shorted capacitor of monoclinic (P21/c) HfO2 (001) between Si-ended CoSi2(001) electrodes, 8 cation planes thick, clamped to the polar phase's lattice, twofold axis a along the polar phase's long axis, fluorite-type CoSi2 strained to fit the film, abrupt single-domain model / RPBE on r2SCAN+rVV10 geometries (remark: not checked against measurements; the electrode is strained by up to 5.6%) / absolute value of the out-of-plane field E<sub>z</sub> in the film: 0.0 MV/cm
amorphous SiO<sub>2</sub> with 4.1 OH/nm², RuO4 adsorbed on a full inhibitor layer of butanoic acid (bound by nPrCOOH + OH* → C4H7O2* + H2O; 3.4 per nm²), simulation cell cross-section 1.45 nm² / transition-state theory on r2SCAN+rVV10 (remark: not checked against measurements; one patch of a glass that a learned potential made; the slab has a lower form; with estimated vibrations) / Arrhenius desorption activation energy of the intact molecule at 250 °C: 0.45 eV / log10 of the prefactor of molecular desorption in s⁻¹ at 250 °C: 15.4 / log10(k<sub>des</sub>/s⁻¹) for molecular desorption at 150 °C: 10.0 / log10(k<sub>des</sub>/s⁻¹) for molecular desorption at 250 °C: 11.0 / log10(k<sub>des</sub>/s⁻¹) for molecular desorption at 350 °C: 11.7
cyclo[C(O)CH<sub>2</sub>CH<sub>2</sub>CHCHCH<sub>2</sub>CH<sub>2</sub>CH]* + * → cyclo[C(O)CH<sub>2</sub>CHCHCHCH<sub>2</sub>CH<sub>2</sub>CH]* + H* over Cu(111) / harmonic transition-state theory on r2SCAN+rVV10//rev-vdW-DF2 (remark: the same calculation in rev-vdW-DF2 missed its lab check on barriers) / log10 of the forward rate constant in s⁻¹ at 200 °C: 5.5 / log10 of the forward rate constant in s⁻¹ at 300 °C: 6.7 / log10 of the forward rate constant in s⁻¹ at 400 °C: 7.6 / log10 of the site-normalized backward rate constant in s⁻¹ at unit coverages, 300 °C: 6.7
gaseous Mo(EtCp), name: (ethylcyclopentadienyl)molybdenum / r2SCAN-D4//ωB97X-D3(BJ) / vertical ionisation energy (VIE): 6.03 eV
CHCHCHCHC(a) → CHCHCHC(a) + CH(a) on the rhodium (111) surface / rev-vdW-DF2 (remark: not checked against measurements) / ΔE of reaction with adsorbates at infinite separation: 0.06 eV
polar Pca2₁ phase of HfO<sub>2</sub> with 3.12 cat.% Y and 3.12 cat.% Ta, fully relaxed, single Hf<sub>30</sub>YTaO<sub>64</sub> SQS / r2SCAN+rVV10 (remark: not checked against measurements) / a: 5.236 Å / lattice constant b: 5.024 Å / lattice parameter c: 5.050 Å
amorphous InGaZnO<sub>4</sub> with 6.9 OH/nm², reaction MoO2Cl2 → MoO2Cl* + Cl* at a full inhibitor layer of butanethiol (bound by BuSH + OH* → C4H9S* + H2O; 5.2 per nm²), less one molecule per cell,, 1.16 nm² supercell, gas pressure 10 Pa / transition-state theory on optB88-vdW//r2SCAN+rVV10 (remark: not checked against measurements; from a constrained structure, not a true saddle; one patch of a glass that a learned potential made; the product can fall back, so it assumes a further step that takes 1 s; the slab has a lower form; the top may be a constrained point on the way into the layer; with estimated vibrations) / log10 of the net rate per site in s⁻¹ at 250 °C, ignoring competing reactions: -4.1 / log10 of the net rate per site in s⁻¹ at 400 °C, ignoring competing reactions: -6.1 / log10 of the net rate per site in s⁻¹ at 550 °C, ignoring competing reactions: -7.3
CHF<sub>3</sub> adsorption on TiN(111) carrying a complete O overlayer in the positions of the next N plane, adsorbed without dissociation, 1.08/nm² / r2SCAN+rVV10 (remark: an idealized termination) / Bader net charge on the adsorbed molecule or its fragments: -0.01 e / Δφ upon adsorption: 0.17 eV
amorphous In2O3, reaction In-O + H2O → In-OH + H-O of one molecule with one In-O bond, at one 2.15 Å bond picked as typical, with the attacked In bonded to 5 O, and the leaving O to 4 In at angles of 96°, 102° and 110° to the bond / PBE0-D3(BJ) on r2SCAN+rVV10 geometries (remark: a learned potential made the glass; the molecule falls apart with no barrier; the attacked bond doesn't fully break) / computed band gap E<sub>g</sub> of the simulation cell (Γ point, product): 2.82 eV
SrTiO<sub>3</sub>(001) (tetragonal phase, TiO<sub>2</sub> termination, no adsorbates), etch step NF3(g) → F (on 1 Ti) + NF2 (on 1 Ti), where the NF2 is held only through its F, with no bond from its N to the surface (NF3 breaking its N-F bond), 1.21 nm^2 surface supercell / RPBE//r2SCAN+rVV10 (remark: not checked against measurements; its electronic state is in doubt) / activation energy from the adsorbed state: 0.28 eV / ΔE<sub>TS</sub> (relative to the separated reactants): 0.37 eV / overall barrier (largest rise from any state to a later one): 0.37 eV
gallium zinc oxide (amorphous, 1 Ga per 2 Zn), O atom (neighbours Ga at 1.83 Å (which has 3 O), Zn at 1.95 Å (4 O), Zn at 2.01 Å (4 O); 3.25 Å from the defect) at an O vacancy (charge +1; the missing O was bonded to 1 Ga and 3 Zn; nearest metals Ga at 1.7 Å, Zn at 1.8 Å, Zn at 2.6 Å, Zn at 2.6 Å and Zn at 3.5 Å) / r2SCAN meta-GGA (remark: not checked against measurements; a learned potential made the glass; this form is never the stable one in HSE06) / ¹⁷O a<sub>iso</sub>: -46.2 MHz / ¹⁷O HFC tensor principal value of least magnitude: -33.6 MHz / intermediate-magnitude principal value of the ¹⁷O hyperfine tensor: -33.9 MHz / largest-magnitude principal value of the ¹⁷O hyperfine tensor: -71.2 MHz
180° domain wall parallel to (10-10) in LiI (wurtzite, P6_3mc), IDB* (zigzag) inversion domain wall, biaxial strain -3% normal to the polar axis / r2SCAN+rVV10 (remark: this method missed its lab check) / wall-normal expansion: 5 pm